Calculated properties

We ran scalar-relativistic Hartree-Fock on the Ru + Ir system (two neutral atoms in free space) (lowest electronic state found, relative to the separate atoms) (remark: not checked against measurements; lacks spin-orbit coupling, which matters here) and found that its E_int at R = 1.8 Å is 6.478 eV and its E_int at R = 2 Å is 2.505 eV.